Simulation summary

## NH₃* → NH₂* + H* on EtCp-precovered Ru(0001) (1.3 EtCp/nm²), 1.59 nm² surface supercell
RPBE//rev-vdW-DF2 results
remark: not checked against measurements
energy of reaction with all species adsorbed separately: -0.06 eV